At the LDA on r2SCAN+rVV10 geometries level, a free-standing Hf0.5Zr0.5O2 slab (parent phase: antipolar orthorhombic Pbca, orientation: (010), cation layers: 5) (clean slab, Hf and Zr on alternating planes, indexed to a 10.0 × 5.2 × 5.1 Å bulk cell) (remark: not checked against measurements; it may have no barrier to the lower form; only metastable) shows a specific surface energy (mean of both faces) of 1.93 J/m^2, an energy with respect to the bulk monoclinic (P21/c) phase of 637.9 meV per cation and an abs(E_vac(top face) − E_vac(bottom face)) of 0.80 eV.
According to PBEsol on r2SCAN+rVV10 geometries, a self-supporting (110)-cut sheet of tetragonal anatase (I41/amd) TiO2 made up of 12 layers of cations (surface loading of 1 HF for every 25 Å² of each face) (remark: not checked against measurements) has a specific surface energy (mean of both faces, relative to the crystal and free HF at 0 K) of 0.00 J/m^2 and an adsorption energy per HF relative to the bare film (negative if favorable) of -1.889 eV.
According to r2SCAN+rVV10 on rescaled PBEsol geometries, the (5 -1 1) surface of cubic nickel (Fm-3m, no. 225) (unreconstructed (100) vicinal) (remark: not checked against measurements) has a specific surface energy of 2.92 J/m^2.